## Si: silicon with 2 Sb added and 1 Si removed, in charge state +1, structure 54ffbc
DFT (r2SCAN) results
net change in energy since the start: 0.00 eV

## HfO2: polar orthorhombic HfO2 with 1 Al and 3 H added, and 1 Hf removed, structure b2d27c
PBEsol results
net change in energy since the start: -0.89 eV